transition-state theory on r2SCAN+rVV10 run on methylated amorphous SiO2 (a model of SiOCH), with 2.8 Si-CH3 and 1.4 OH per nm², reaction O-H* + HfCp2Me2 → O-Hf(C5H5)Me2* + CpH (HfCp2Me2 = bis(cyclopentadienyl)dimethylhafnium), 1.45 nm² cell, gas at 10 Pa (remark: this method missed its lab check on sticking probabilities; one patch of a glass that a learned potential made; the slab may have a lower form; with estimated vibrations) finished: log10 A (s⁻¹), reaction from the adsorbed state, 250 °C = 11.1, common logarithm of the forward reaction rate coefficient (per second, from the adsorbed state) at 250 °C = 0.6
transition-state theory on r2SCAN+rVV10 run on bare Ru(0001) slab, reaction [C4H10O3P]H* + Ru(EtCp)2 → [C4H10O3P]Ru(EtCp)* + EtCpH (Ru(EtCp)2 = bis(ethylcyclopentadienyl)ruthenium) at a full inhibitor layer of butylphosphonic acid (bound by BuPO3H2 → PC4H10O3* + ½ H2; 5.7 per nm²), less one molecule per cell,, 1.57 nm² cell, gas at 10 Pa (remark: not checked against measurements; from a constrained structure, not a true saddle; the reference layer relaxed to a lower form; with estimated vibrations) finished: log10 A (s⁻¹), reaction from the adsorbed state, 250 °C = 12.8, common logarithm of the forward reaction rate coefficient (per second, from the adsorbed state) at 250 °C = -23.8